Calculated properties

formula & space group & case & method & remark & result \\
\hline
pyrite-type platinum diantimonide & - & (001)-plane biaxial strain: -1.5% & rev-vdW-DF2 & - & electronic DOS in a window of about ±0.4 eV centered on the Fermi energy 0.194 states/eV per atom; strain energy per atom 8.265 meV atom⁻¹; mean biaxial stress (tension positive) -3.920 GPa \\
Fe5S4 & I4/m & - & GGA-PBEsol & - & electronic DOS in a window of about ±0.4 eV centered on the Fermi energy 0.885 states/eV per atom; near-E$_F$ spin polarization 7.56 %; Voigt–Reuss–Hill shear modulus 75.01 GPa; aggregate Young's modulus Y (VRH) 194.3 GPa; elastic constant C$_{11}$ 218.1 GPa; elastic constant C$_{12}$ 133.7 GPa \\
Sc$_8$Zr$_2$ZnHg & I4/mmm & +2% axial strain along [110] at fixed cross-section & HSE & - & electronic DOS in a window of about ±0.4 eV centered on the Fermi energy 0.963 states/eV per atom; strain energy per atom 3.464 meV atom⁻¹; uniaxial tensile stress (negative in compression) 2.385 GPa \\
SnPb3S8 & P422 & - & r²SCAN & - & electronic DOS in a window of about ±0.4 eV centered on the Fermi energy 0.022 states/eV per atom \\
CdTi2C & Cm & - & HSE & - & electronic DOS in a window of about ±0.4 eV centered on the Fermi energy 0.456 states/eV per atom \\
TaNbV$_3$ & Cm & - & vdW-DF-cx & - & electronic DOS in a window of about ±0.4 eV centered on the Fermi energy 1.488 states/eV per atom \\
CoPtSi4 & P4/mmm & - & HSE & doubtful & electronic DOS in a window of about ±0.4 eV centered on the Fermi energy 0.223 states/eV per atom \\
MgMoSe$_4$ & C2/c & (010)-plane biaxial strain: -1.5% & r²SCAN+rVV10 & - & electronic DOS in a window of about ±0.4 eV centered on the Fermi energy 0.381 states/eV per atom; strain energy per atom 2.957 meV atom⁻¹; mean biaxial stress (tension positive) -1.302 GPa \\
Sn4ZrS9Te & P3m1 & - & LDA & - & electronic DOS in a window of about ±0.4 eV centered on the Fermi energy 0.168 states/eV per atom \\
Ir$_2$In$_2$B & C2/m & - & N12 & - & electronic DOS in a window of about ±0.4 eV centered on the Fermi energy 0.334 states/eV per atom \\
TaV$_3$Sn$_4$ & Amm2 & - & r²SCAN+SOC & - & electronic DOS in a window of about ±0.4 eV centered on the Fermi energy 0.739 states/eV per atom \\
La$_4$SeO$_3$ & Pm$\bar{3}$m & - & GGA-PBEsol & - & electronic DOS in a window of about ±0.4 eV centered on the Fermi energy 0.516 states/eV per atom; Voigt–Reuss–Hill shear modulus 58.09 GPa; aggregate Young's modulus Y (VRH) 148.0 GPa; highest Gamma-point phonon wavenumber of the calculated cell 317.2 cm-1; ΔH$_{mix}$ relative to LaSe (Fm$\bar{3}$m) and LaO (Fm$\bar{3}$m) 354.4 meV atom⁻¹; ν$_H$ 0.274 \\
Ag$_2$FeBr$_4$ & Cmmm & - & LAK & - & electronic DOS in a window of about ±0.4 eV centered on the Fermi energy 0.354 states/eV per atom; near-E$_F$ spin polarization -99.99 %; maximum spin magnetic moment on a single atom 3.618 μB \\
La$_3$Y$_3$Zn$_3$Mg$_2$Al & Imm2 & - & HSEsol & - & electronic DOS in a window of about ±0.4 eV centered on the Fermi energy 0.743 states/eV per atom \\
MnMo$_2$Al$_3$ & Cmmm & - & r²SCAN & not the ground state & electronic DOS in a window of about ±0.4 eV centered on the Fermi energy 0.676 states/eV per atom; highest Gamma-point phonon wavenumber of the calculated cell 360.8 cm-1; maximum spin magnetic moment on a single atom 3.035 μB \\
HfMoGe & Pnma & +3% biaxial strain in the (100) plane & AM05 & - & electronic DOS in a window of about ±0.4 eV centered on the Fermi energy 0.507 states/eV per atom \\
Zr4Ag3AuZn4 & Imm2 & - & r²SCAN & - & electronic DOS in a window of about ±0.4 eV centered on the Fermi energy 0.543 states/eV per atom; highest Gamma-point phonon wavenumber of the calculated cell 229.3 cm-1; ΔH$_{mix}$ relative to ZrAgZn (P$\bar{6}$m2) and ZrAuZn (P$\bar{6}$m2) -1.166 meV atom⁻¹ \\
VMnSe$_2$ & P$\bar{4}$m2 & - & rVV10 & - & electronic DOS in a window of about ±0.4 eV centered on the Fermi energy 0.469 states/eV per atom; maximum spin magnetic moment on a single atom 2.062 μB \\
TiMo$_3$S$_4$Te$_4$ & P3m1 & [11$\bar{2}$0] axis strained uniaxially by -0.5% & HSE06+D3(BJ) & - & electronic DOS in a window of about ±0.4 eV centered on the Fermi energy 0.184 states/eV per atom; strain energy per atom 0.098 meV atom⁻¹; uniaxial tensile stress (negative in compression) -0.532 GPa \\
Al$_5$InAs$_6$ & P$\bar{3}$1m & [1$\bar{1}$00] axis strained uniaxially by -1% & HSE & - & electronic DOS in a window of about ±0.4 eV centered on the Fermi energy 0.242 states/eV per atom; strain energy per atom 0.593 meV atom⁻¹; uniaxial tensile stress (negative in compression) -1.026 GPa \\
NbCo$_3$ & Fmmm & - & LDA & - & electronic DOS in a window of about ±0.4 eV centered on the Fermi energy 1.324 states/eV per atom; near-E$_F$ spin polarization -11.28 %; maximum spin magnetic moment on a single atom 0.635 μB \\
W$_2$TiMoSe$_8$ & Pmm2 & - & LDA & - & electronic DOS in a window of about ±0.4 eV centered on the Fermi energy 0.359 states/eV per atom \\
Nb2GaB & Cm & - & GGA-PBEsol & - & electronic DOS in a window of about ±0.4 eV centered on the Fermi energy 0.379 states/eV per atom; highest Gamma-point phonon wavenumber of the calculated cell 691.8 cm-1 \\
La$_2$PtSi$_3$ & C2 & - & GGA-PBEsol & - & electronic DOS in a window of about ±0.4 eV centered on the Fermi energy 0.503 states/eV per atom; highest Gamma-point phonon wavenumber of the calculated cell 399.7 cm-1 \\